Calculations on tetragonal (P42/nmc) Hf0.5Zr0.5O2 co-doped with Al on 3.12% and Y on 3.12% of the cation sites, with compensating vacancies on 1.56% of the O sites (stress-free, one quasi-random Hf15Zr15AlYO63 cell) with HSE06 (remark: the same calculation in r2SCAN+rVV10 missed its lab check; the tetragonal cell is distorted, and is tetragonal only on average) yield a direction-averaged clamped-strain static permittivity of 42.5, an ε_min^S (static, smallest principal value) of 19.4, a middle principal static relative permittivity at fixed strain of 39.6 and an ε_max^S (static, largest principal value) of 68.7.

With PBEsol, we obtain for monoclinic (P21/c) HfO2 with Sc on 3.12% of the cation sites and H on 1.56% of the anion sites (stress-free, one quasi-random Hf31ScO63H cell) a direction-averaged clamped-strain static permittivity of 18.0, an ε_min^S (static, smallest principal value) of 14.9, a middle principal static relative permittivity at fixed strain of 18.6 and an ε_max^S (static, largest principal value) of 20.5.

Calculations on monoclinic (P21/c) Hf0.5Zr0.5O2 with Sr on 3.12% of the cation sites and compensating vacancies on 1.56% of the O sites (clamped to the polar phase's (001) plane at -2% biaxial strain, in its own lowest orientation, one quasi-random Zr16Hf15SrO63 cell) with r2SCAN (remark: not checked against measurements) yield a direction-averaged clamped-strain static permittivity of 18.1, an out-of-plane static dielectric constant (constant strain, long axis parallel to the film normal, twofold axis perpendicular to it) of 15.7, a one third of the trace of the optical dielectric tensor of 4.69, an ε_min^S (static, smallest principal value) of 15.3, a middle principal static relative permittivity at fixed strain of 19.3 and an ε_max^S (static, largest principal value) of 19.8.

Calculations on tetragonal (P42/nmc) Hf0.5Zr0.5O2 with Sc on 6.25% of the cation sites and compensating vacancies on 1.56% of the O sites (stress-free, one quasi-random Hf15Zr15Sc2O63 cell) with LDA (remark: the same calculation in r2SCAN+rVV10 missed its lab check; functionals disagree widely) yield a direction-averaged clamped-strain static permittivity of 43.6, an ε_min^S (static, smallest principal value) of 20.6, a middle principal static relative permittivity at fixed strain of 54.6 and an ε_max^S (static, largest principal value) of 55.5.

Calculations on polar orthorhombic HfO2 (space group Pca2_1) with 6.25% of the cations replaced by La and 6.25% by Ta (stress-free, one quasi-random Hf28La2Ta2O64 cell) with r2SCAN yield a direction-averaged clamped-strain static permittivity of 23.7, a low-frequency dielectric constant along [100], the long axis, at constant strain of 20.7, an ε_22^S (static) of 26.2 and an ε_33^S (static, polar axis c) of 24.1.

With r²SCAN+rVV10 with PBEsol's Born charges and ε∞, we obtain for (Al + Ta)-doped rutile TiO2 (8-f.u. cell, Ti sites substituted with 1 Al and 1 Ta) (lowest arrangement found, (101) film clamped to the lattice of MoO2, space group P1, the ideal rutile cell's axes, single domain at 0 K and fixed strain) (remark: this method missed its lab check; a very soft mode makes the permittivity uncertain normal to the film; for one orientation of the dopants; the cell is polar, so this may be a frozen ferroelectric's response; undoped rutile TiO2 comes out much too soft) a directionally averaged static relative permittivity ε_r of 153, a static ε_r perpendicular to the film surface of 123, a total (electronic + ionic) dielectric constant along a of 156, a b-axis static k value of 206 and a static dielectric constant along c of 95.1.

With r²SCAN+rVV10, we obtain for polar orthorhombic Hf0.5Zr0.5O2 with Ce substituting for 12.5% of the cations ((111) film at -2% biaxial strain, one quasi-random Hf14Zr14Ce4O64 cell) (remark: not checked against measurements) a direction-averaged clamped-strain static permittivity of 24.8, a static dielectric constant perpendicular to the film plane at constant strain of 26.1, a one third of the trace of the optical dielectric tensor of 5.17, a low-frequency dielectric constant along [100], the long axis, at constant strain of 21.2, an ε_22^S (static) of 25.5 and an ε_33^S (static, polar axis c) of 27.8.

With LDA, we obtain for polar orthorhombic HfO2 (space group 29) with cation-site Gd at 6.25% and compensating O vacancies on 1.56% of the O sublattice ((001) film at -1% biaxial strain, one quasi-random Hf30Gd2O63 cell) (remark: not checked against measurements) a direction-averaged clamped-strain static permittivity of 20.8, a static dielectric constant perpendicular to the film plane at constant strain of 21.8, a one third of the trace of the optical dielectric tensor of 5.11, a low-frequency dielectric constant along [100], the long axis, at constant strain of 18.4, an ε_22^S (static) of 22.1 and an ε_33^S (static, polar axis c) of 21.8.

Calculations on ZrO2 in the polar orthorhombic Pca2_1 structure with Gd replacing 6.25% and Sc replacing 6.25% of the cations, charge-balanced by vacancies on 3.12% of the O sites (stress-free, one quasi-random Zr28Gd2Sc2O62 cell) with r²SCAN+rVV10 (remark: a more distorted form of the stress-free polar phase is lower) yield a direction-averaged clamped-strain static permittivity of 26.4, a low-frequency dielectric constant along [100], the long axis, at constant strain of 21.5, an ε_22^S (static) of 25.7 and an ε_33^S (static, polar axis c) of 31.9.

Calculations on monoclinic (P21/c) HfO2 with Be on 3.12% of the cation sites and compensating vacancies on 1.56% of the O sites (clamped to the polar phase's (111) plane at +2% biaxial strain, in its own lowest orientation, one quasi-random Hf31BeO63 cell) with PBEsol (remark: not checked against measurements) yield a direction-averaged clamped-strain static permittivity of 19.3, a clamped out-of-plane static dielectric constant, long axis tilted ~55° and 2-fold axis ~55° from the film normal, the normal lying within the obtuse angle of 19.5, a one third of the trace of the optical dielectric tensor of 5.03, an ε_min^S (static, smallest principal value) of 16.9, a middle principal static relative permittivity at fixed strain of 20.0 and an ε_max^S (static, largest principal value) of 21.0.

With LDA, we obtain for perovskite SrTiO3:Ba (4 Ba_Sr per 8 f.u.) (one quasi-random cell, (001) film at -3% biaxial strain, space group P42mc, pseudocubic axes a ≤ b, single domain at 0 K and fixed strain) (remark: the same calculation in r2SCAN+rVV10 missed its lab check; for one orientation of the dopants; the cell is polar, so this may be a frozen ferroelectric's response; omits the quantum motion that keeps real SrTiO3 non-polar) a directionally averaged static relative permittivity ε_r of 46.2, a static ε_r perpendicular to the film surface of 26.6, a total (electronic + ionic) dielectric constant along a of 56.0, a b-axis static k value of 56.0 and a static dielectric constant along c of 26.6.

Calculations on tetragonal (P42/nmc) ZrO2 with Ge on 6.25% of the cation sites (clamped to the polar phase's (111) plane at 0% biaxial strain, in its own lowest orientation, one quasi-random Zr30Ge2O64 cell) with r2SCAN (remark: the same calculation in r2SCAN+rVV10 missed its lab check) yield a direction-averaged clamped-strain static permittivity of 43.6, a static relative permittivity perpendicular to the film plane, strain held fixed, 4-fold axis inclined about 55° to the normal of 44.3, an ε_min^S (static, smallest principal value) of 18.9, a middle principal static relative permittivity at fixed strain of 54.1 and an ε_max^S (static, largest principal value) of 57.9.